Simulation summary

Within HSE06-D3(BJ)//r2SCAN+rVV10, the etch step (*O)3Si(OH) + H2O(g) + H2O(g) → (*O)2Si(OH)2 + *OH + H2O(g) (H2O breaking the Si-O back bond, with a second H2O as the proton's relay) on a-SiO2 (4.1 OH/nm²) (at the Si atom initially coordinated to four O atoms at 1.60, 1.63, 1.64 and 1.64 Å, breaking the 1.64 Å bond, 1.45 nm² supercell) (remark: r2SCAN+rVV10 missed its lab check on barriers; a higher saddle may lie on the way; one patch of a glass that a learned potential made; one site of one small amorphous model; the surface is metastable, as it has a lower form) is found to have an activation barrier (from the adsorbed state) of 1.56 eV, a transition-state energy (relative to the separated reactants) of 0.21 eV and a reverse barrier (from the adsorbed products) of 1.07 eV.
Within rev-vdW-DF2//r2SCAN+rVV10, the etch step *Cu + *I → CuI(g) (the Cu is an adatom, and takes I from the terrace) on Cu(100) with 1.0 I per nm² on its terrace (1.01 nm² cell) (remark: not checked against measurements; a higher saddle may lie on the way) is found to have an activation barrier of 0.18 eV, a reverse barrier (from the adsorbed products) of 0.08 eV and an overall barrier (largest rise from any state to a later one, desorption included) of 3.06 eV.
Within r2SCAN on r2SCAN+rVV10 geometries, the reaction Mg-O + H2O → Mg-OH + H-O of one molecule with one Mg-O bond in amorphous CaMgSi2O6 (at the bond with the lowest transition state found) (remark: barely checked against measurements; a learned potential made the glass; probably about 0.2 eV too low, to judge by coupled cluster on molecules; the search is unsure in glasses with a metal; the molecule may have easier ways to react; the attacked bond doesn't fully break; includes the molecule's move from another atom, where it may react more easily) is found to have an activation barrier (from the molecule's lowest state beside the bond) of 0.32 eV.
Within rev-vdW-DF2//r2SCAN+rVV10, the reaction AsH3(g) + H* → AsH2* + H2(g) (exchange with a surface group; the two bonds swap partners) at a surface Si atom on H-passivated Si(110) (1.25 nm² slab cell) (remark: not checked against measurements) is found to have an activation barrier (from the adsorbed state) of 1.92 eV, a transition-state energy (relative to the separated reactants) of 1.77 eV, a reverse barrier (from the adsorbed products) of 2.20 eV and an overall barrier (largest rise from any state to a later one, desorption included) of 1.92 eV.
The reaction [C2H3O2]* + Mo(C6H6)2 → [C2H3O2]Mo(C6H6)* + C6H6 at a full inhibitor layer of acetic acid (bound by AcOH + NH2* → C2H3O2* + NH3; 4.3 per nm²), less one molecule per cell, on amorphous Si3N4 with 4.3 NH2 and 4.3 NH per 100 Å² of surface (lateral cell area: 1.16 nm²) was studied in rev-vdW-DF2//r2SCAN+rVV10 (remark: not checked against measurements; from a constrained structure, not a true saddle; its edge-sharing tetrahedra may be unusually reactive; one patch of a glass that a learned potential made; the slab has a lower form; the true top may be higher), where its activation barrier (from the adsorbed state) equals 0.71 eV.
The reaction GeH4(g) → GeH3* + H* (dissociative adsorption) at two neighbouring rebonded atoms at a step's foot (bare Ge and bare Ge) on otherwise hydrogen-covered silicon (001)-(2×1) surface with SB steps in the rebonded configuration (4.73 nm² slab cell) was studied in r2SCAN+rVV10 (remark: this method missed its lab check on barriers), where its activation barrier (from the adsorbed state) equals 0.11 eV, its transition-state energy (relative to the separated reactants) equals -0.18 eV and its reverse barrier equals 1.93 eV.
The etch step *TiF + *O + HF(g) + H2O(g) → *TiF-F + *O-H + H2O(g) (HF splitting its H-F bond over TiF and O, with H2O as the proton's relay) on fluorinated anatase TiO2(001), with 4.7 terminal F per nm² (lateral cell area of 1.28 nm²) was studied in r2SCAN+rVV10 (remark: not checked against measurements; a barrierless path may exist; a higher saddle may lie on the way; the saddle covers only a later part of the step), where its activation barrier (from the start of the path) equals 0.03 eV, its transition-state energy (relative to the separated reactants) equals -1.44 eV and its overall barrier (largest rise from any state to a later one, desorption included) equals 0.76 eV.
The reaction CHO2* → CHO* + O* at a full inhibitor layer of HCOOH (bound by HCOOH → CHO2* + ½ H2; 5.6 per nm²) on bare TiN(100) (1.78 nm² cell) was studied in r2SCAN+rVV10 (remark: this method missed its lab check on layers' densities and losses), where its activation barrier equals 2.41 eV.